We ran DFT-LDA on CsRbBr$_{2}$F$_{4}$ (space group R$\bar{3}$m, rhombohedral) (remark: doubtful: it relaxed to a cell whose proportions differ from the given one's by over 8%; without LO-TO splitting) and found that its maximum zone-center phonon frequency (no LO-TO splitting) is 474 cm^-1.